DFT results

Crystal  Symmetry  Case  Functional  Remark  Surface energy per unit area [J/m^2]  measured
palladium telluride (Pd3Te2)  Cmcm, orthorhombic  (110) facet, 7.4 Å thick  DFT (LDA)  doubtful: it includes the strain energy of another functional's geometry  0.97  -
europium iron silicide (EuFe2Si2)  I4/mmm, tetragonal  (101) facet, 3.6 Å thick  PET-OMat-S (machine-learned potential)  -  1.66  -
intermetallic La2In (010) surface  Pnma, orthorhombic  11.1 Å thick  hybrid DFT (HSE06)  doubtful: it includes the strain energy of another functional's geometry  0.82  -
intermetallic Sc3PdAg2 (101) surface  P4/mmm, tetragonal  9.5 Å thick  hybrid DFT (HSE06)  doubtful: it includes the strain energy of another functional's geometry  1.39  -
Cd4ZnS4Se  R3m  (11-20) surface, 4.1 Å film  hybrid DFT (HSE06)  -  0.31  -
intermetallic Ti5NiGa4 (110) surface  P4/mmm, tetragonal  5.9 Å thick  HISS  doubtful: it includes the strain energy of another functional's geometry  1.81  -
Sc6As2S (010) surface  C2/m, monoclinic  7.4 Å thick  DFT (PBEsol)  -  1.49  -
NaZnAsO4  I-4  (100) surface, 7.7 Å film  DFT (r2SCAN)  -  0.70  -
silver (311) surface  Fm-3m, cubic  12.2 Å thick  TM  doubtful: it includes the strain energy of another functional's geometry  1.39  Ag (Fm-3m): mean surface energy = 1.14 J/m²
intermetallic Ta6CrRu (100) surface  I4/mmm, tetragonal  11.2 Å thick  MS-PBEl  doubtful: it includes the strain energy of another functional's geometry  2.82  -
barium tantalum oxide (Ba2TaO4)  I4/mmm, tetragonal  (001) facet, 13.3 Å thick  DFT (r2SCAN)  -  0.41  -
TaPd3  Pmmn  (001) surface, 9.7 Å film  EAM (force field)  -  1.34  -
intermetallic La4Zn3Ga (11-20) surface  R-3m, rhombohedral  7.8 Å thick  DFT (PBEsol)  doubtful: the cell's symmetry or starting geometry may have kept it from a lower structure  0.90  -
intermetallic Hf3Cu (110) surface  P4/mmm, tetragonal  4.4 Å thick  hybrid DFT (HSE06)  doubtful: it includes the strain energy of another functional's geometry  1.73  -
CuMoO4-III  P-1  (001) surface, 5.8 Å film  DFT (PBEsol)  not the ground state  0.28  -
intermetallic Ag5Cu (11-20) surface  P-3m1, trigonal  8.5 Å thick  HSE12s  doubtful: it includes the strain energy of another functional's geometry  0.85  -
L21 HoAu2In (110) surface  -  4.9 Å thick  MACE-MPA-0 (machine-learned potential)  -  0.73  -
B5N4P (100) surface  I-4, tetragonal  9.0 Å thick  DFT (PBEsol)  -  3.13  -
ScPdIn2  Cmcm  (001) surface, 14.5 Å film  MACE-MPA-0 (machine-learned potential)  -  1.03  -
VPd  Pnma  (110) surface, 7.9 Å film  MEAM (force field)  -  2.43  -
lithium zinc germanate (110) surface  Pmn21, orthorhombic  8.2 Å thick  vdW-DF2  doubtful: it includes the strain energy of another functional's geometry  0.83  -
hafnium tungsten silicide (Hf2WSi2)  P4/mbm, tetragonal  (100) facet, 16.5 Å thick  MS-PBEl  doubtful: it includes the strain energy of another functional's geometry  2.65  -
intermetallic Ag6Cu (11-20) surface  R-3, rhombohedral  11.2 Å thick  PET-OMAD-S (machine-learned potential)  -  1.27  -
FeB2  P63/mmc  (10-10) surface, 9.6 Å film  MACE-MPA-0 (machine-learned potential)  -  2.24  -
intermetallic Ru2CoNiAl4 (100) surface  I4/mmm, tetragonal  8.3 Å thick  SevenNet-l3i5 (machine-learned potential)  -  1.91  -
Sc3NiZn2  Cmmm  (010) surface, 13.7 Å film  hybrid DFT (HSE06)  doubtful: it includes the strain energy of another functional's geometry  1.43  -
strontium copper bismuth selenide (SrCuBiSe3)  P21/m, monoclinic  (010) facet, 6.1 Å thick  hybrid DFT (HSE06)  -  0.57  -
intermetallic Mg7In2 (11-20) surface  P-31m, trigonal  5.5 Å thick  MS0  doubtful: it includes the strain energy of another functional's geometry  0.66  -
indium gallium antimonide (InGa2Sb3)  C2221, orthorhombic  (110) facet, 12.0 Å thick  DFT (r2SCAN)  doubtful: it includes the strain energy of another functional's geometry  0.36  -
intermetallic ZrAg5 (110) surface  P4/mmm, tetragonal  8.3 Å thick  EAM (force field)  -  1.15  -
scandium manganese nickel oxide (Sc2MnNiO6)  P21/c, monoclinic  (010) facet, 8.0 Å thick  hybrid DFT (HSE06)  not the ground state  1.62  -
C14 Laves phase KAg2 (10-10) surface  -  14.9 Å thick  DFT (PBEsol)  -  0.36  -